Computed values

According to r2SCAN+SOC, neutral v_La in Al2LaPt3 [P6/mmm, #191] (supercell size: 36 atoms, reference: pure elements) (remark: doubtful: it includes the strain energy of another functional's geometry) has a ΔEf of 2.88 eV.

At the r2SCAN level, neutral v_Ca in Ag2Ba2CaS4 [C2/m, #12] (supercell size: 36 atoms, reference: pure elements) (remark: doubtful: it includes the strain energy of another functional's geometry) shows a ΔEf of 6.50 eV.

According to BEEF-vdW, a neutral Zn vacancy in BaZn2AlGe [I4mm] (25-atom cell, from the pure elements) (remark: doubtful: it includes the strain energy of another functional's geometry) has a ΔEf of 1.06 eV.

According to HSE06, neutral v_Pd (site 4 of 4) in Hf2MgPd9 [P4/mmm, #123] (supercell size: 24 atoms, reference: pure elements) (remark: doubtful: it includes the strain energy of another functional's geometry) has a ΔEf of 1.99 eV.

At the r2SCAN+D3(BJ)-ATM level, neutral Ca_Mg (site 3 of 3) in CaMg5Sc4 [P4/mmm, #123] (supercell size: 40 atoms, reference: pure elements) shows a ΔEf of 1.13 eV.

According to HSE06, neutral S_Se in ordered LuSe0.75S0.25 [Pm-3m, #221] (supercell size: 32 atoms, reference: pure elements) (remark: doubtful: it includes the strain energy of another functional's geometry) has a ΔEf of -0.69 eV.

According to r2SCAN, neutral v_O (next to 1 Ta) in La6O12Ta [R-3, #148] (supercell size: 38 atoms, reference: pure elements) has a ΔEf of -0.23 eV.

At the PET-OMAD-S (machine-learned potential) level, neutral Mo_W in MoTaTiW [F-43m, #216] (supercell size: 32 atoms, reference: pure elements) shows a ΔEf of -0.23 eV.